Calculated properties

formula	symmetry	system	method	work function [eV]
Tm-Al compound TmAl2	Fd-3m	(111) surface plane, terminated by a half-occupied layer of Tm, with Al beneath	r²SCAN	3.67